Calculated properties

- DyFe5B2 in Immm: r2SCAN+DMFT at 600 K with a fixed double counting, paramagnetic, from the conductivity under 0.5 eV plasma energy ħω_p from σ_1(ω) below 0.5 eV in dynamical mean-field theory 4.70 eV
- Mn2Ga5 in P4/mbm: r2SCAN+DMFT at 600 K with a fixed double counting, paramagnetic, from the conductivity under 0.5 eV plasma energy ħω_p from σ_1(ω) below 0.5 eV in dynamical mean-field theory 3.78 eV
- ScFe2B2 in Cmmm: r2SCAN+DMFT at 600 K with a fixed double counting, paramagnetic, from the conductivity under 0.5 eV plasma energy ħω_p from σ_1(ω) below 0.5 eV in dynamical mean-field theory 3.10 eV
- Co5Ge in Cmmm: r2SCAN+DMFT at 600 K with a fixed double counting, paramagnetic, from the conductivity under 0.5 eV plasma energy ħω_p from σ_1(ω) below 0.5 eV in dynamical mean-field theory 5.01 eV
- alpha-Sr2VO4 in I4/mmm: r2SCAN+DMFT at 600 K with no U on the anions, paramagnetic, from the conductivity under 0.5 eV plasma energy ħω_p from σ_1(ω) below 0.5 eV in dynamical mean-field theory 2.14 eV
- Mn3Co4Ge in Im-3m, j: 1.1, double counting: fixed, bands: r2scan, kelvin: 600, wavelength: 5000: r2SCAN+DMFT at 600 K with J = 1.1 eV and a fixed double counting, paramagnetic, from the conductivity under 0.5 eV plasma energy ħω_p from σ_1(ω) below 0.5 eV in dynamical mean-field theory 3.54 eV